AgHg$_2$GaTe$_4$ (silver mercury gallium telluride) (Pmn2$_1$, orthorhombic) by HSE06+D3 → magnetization M 0.00 Bohr magnetons per atom
SrV2O6 (C2/m) by r²SCAN → magnetization M 0.00 Bohr magnetons per atom
ScHfN$_2$ (scandium hafnium nitride) (Pmmn, orthorhombic) by r²SCAN → magnetization M 0.00 Bohr magnetons per atom
PrNiGe (praseodymium nickel germanide) (Pnma, orthorhombic) by r²SCAN (remark: 4f moments left out) → magnetization M 0.00 Bohr magnetons per atom
CsSb(SO4)2 (P-3) by rev-vdW-DF2 → magnetization M 0.00 Bohr magnetons per atom
Zr$_2$WSiS$_8$ (P312, trigonal) by r2SCAN+rVV10 → magnetization M 0.00 Bohr magnetons per atom
MnAs$_2$ (manganese arsenide) (I2$_1$2$_1$2$_1$, orthorhombic) by r²SCAN → magnetization M 0.00 Bohr magnetons per atom
La$_2$Sc$_2$TeSe$_5$ (Amm2, orthorhombic) by r2SCAN+D4 → magnetization M 0.00 Bohr magnetons per atom
NiIrO4 (Cmmm) by r²SCAN → magnetization M 0.00 Bohr magnetons per atom
Mg3BiN (P63/mmc) by r²SCAN → magnetization M 0.00 Bohr magnetons per atom
Al$_2$(CN$_2$)$_3$ (R$\bar{3}$c, rhombohedral) by r2SCAN+rVV10 → magnetization M 0.00 Bohr magnetons per atom
CuGeAsSe (R3m, rhombohedral) by r²SCAN → magnetization M 0.00 Bohr magnetons per atom